First-principles data

## substitutional P on the Si sublattice at the Σ5 (310)/[001] STGB in fluorite CoSi₂, one solute atom per 0.89 nm²
RPBE results
remark: not checked against measurements; the host has moments that may be an artifact; the fracture surfaces are metastable
Rice-Wang change in the work of separation per solute atom (negative if embrittling) (solute at its most stable site on either fracture surface): -0.55 eV

## titanium at the Σ5 (310)[001] symmetric tilt grain boundary in fcc aluminum, one solute atom per 1.01 nm²
RPBE results
remark: only its sign in r2SCAN was checked against measurements; may depend on the cell's size
Rice-Wang change in the work of separation per solute atom (negative if embrittling) (solute at its most stable site on either fracture surface): -0.02 eV